SiMe3(NHSiMe3) adsorbed on hydroxylated monoclinic ZrO2(-111), with 4.5 bridging OH per nm², associative (non-dissociative) adsorption at 0.75 nm⁻² / r2SCAN+rVV10 (remark: a bond of the surface opens) / shortest N_ads–Zr_surf bond distance: 2.55 angstrom / d_min(H···O) for N-H···O hydrogen bonds donated by the adsorbate: 1.91 angstrom / maximum adsorption-induced Si–N bond length change: 0.069 angstrom / maximum adsorption-induced N–H bond length change: 0.031 angstrom / maximum adsorption-induced Si–C bond length change: 0.011 angstrom